Calculated properties

strontium orthogermanate (Sr₂GeO₄) [Pna2₁, orthorhombic] by DFT (r2SCAN) => r.m.s. amplitude of vibration of oxygen parallel to the a axis at 298 K 0.102 angstrom, √⟨u_b²⟩ of O at 298 K 0.105 angstrom, rms vibrational amplitude of oxygen in the c direction at 298 K 0.105 angstrom
Fe₂SSe₃ [Pm, monoclinic] by DFT (r2SCAN) => r.m.s. amplitude of vibration of sulfur parallel to the a axis at 298 K 0.063 angstrom, √⟨u_b²⟩ of S at 298 K 0.063 angstrom, rms vibrational amplitude of sulfur in the c direction at 298 K 0.060 angstrom
Ge₂Nb₂Ru₃ [R3m, rhombohedral] by DFT (r2SCAN) => rms vibrational amplitude of niobium in the c direction at 298 K 0.059 angstrom, rms displacement of Nb perpendicular to c at 298 K 0.057 angstrom, rms vibrational amplitude of ruthenium in the c direction at 298 K 0.056 angstrom, rms displacement of Ru perpendicular to c at 298 K 0.054 angstrom, rms vibrational amplitude of germanium in the c direction at 298 K 0.069 angstrom, rms displacement of Ge perpendicular to c at 298 K 0.065 angstrom
BaCoO₇P₂ [P1̄, triclinic] by r²SCAN+U => r.m.s. amplitude of vibration of barium parallel to the a axis at 298 K 0.100 angstrom, √⟨u_b²⟩ of Ba at 298 K 0.099 angstrom, rms vibrational amplitude of barium in the c direction at 298 K 0.088 angstrom, r.m.s. amplitude of vibration of cobalt parallel to the a axis at 298 K 0.081 angstrom, √⟨u_b²⟩ of Co at 298 K 0.114 angstrom, rms vibrational amplitude of cobalt in the c direction at 298 K 0.086 angstrom
BaMgO2 [Cmcm] by DFT (r2SCAN) => r.m.s. amplitude of vibration of barium parallel to the a axis at 298 K 0.076 angstrom, √⟨u_b²⟩ of Ba at 298 K 0.084 angstrom, rms vibrational amplitude of barium in the c direction at 298 K 0.101 angstrom, r.m.s. amplitude of vibration of magnesium parallel to the a axis at 298 K 0.080 angstrom, √⟨u_b²⟩ of Mg at 298 K 0.073 angstrom, rms vibrational amplitude of magnesium in the c direction at 298 K 0.074 angstrom
Al₇GaN₈ [Cm, monoclinic] by DFT (r2SCAN) => r.m.s. amplitude of vibration of nitrogen parallel to the a axis at 298 K 0.059 angstrom, √⟨u_b²⟩ of N at 298 K 0.058 angstrom, rms vibrational amplitude of nitrogen in the c direction at 298 K 0.059 angstrom
F₅FeK₂ [C2/m, monoclinic] by r²SCAN+U => r.m.s. amplitude of vibration of potassium parallel to the a axis at 298 K 0.114 angstrom, √⟨u_b²⟩ of K at 298 K 0.133 angstrom, rms vibrational amplitude of potassium in the c direction at 298 K 0.130 angstrom, r.m.s. amplitude of vibration of iron parallel to the a axis at 298 K 0.094 angstrom, √⟨u_b²⟩ of Fe at 298 K 0.089 angstrom, rms vibrational amplitude of iron in the c direction at 298 K 0.090 angstrom
double perovskite Ca₂InO₆Ta by DFT (r2SCAN) => r.m.s. amplitude of vibration of calcium parallel to the a axis at 298 K 0.083 angstrom, √⟨u_b²⟩ of Ca at 298 K 0.079 angstrom, rms vibrational amplitude of calcium in the c direction at 298 K 0.089 angstrom, r.m.s. amplitude of vibration of indium parallel to the a axis at 298 K 0.062 angstrom, √⟨u_b²⟩ of In at 298 K 0.059 angstrom, rms vibrational amplitude of indium in the c direction at 298 K 0.060 angstrom